Simulation summary

| crystal | system | theory | remark | ¹⁷O quadrupolar coupling constant C_Q [MHz] | EFG asymmetry parameter η |
|---|---|---|---|---|---|
| amorphous InGaZnO4 | O atom (bonded to 1 In, 1 Ga and 1 Zn; 3.19 Å from the defect) at an O vacancy holding one H (charge -1; as H on metal; the missing O was bonded to 2 In and 2 Zn; nearest metals In at 2.0 Å, Zn at 2.0 Å, In at 2.5 Å, Zn at 2.8 Å and Ga at 3.6 Å) | DFT (r2SCAN) | such values missed their lab check; a learned potential made the glass; it may ionize in a larger cell; metals trap two of the electrons, and in HSE06 such forms are almost never as stable as charge +1 | 4.98 | 0.79 |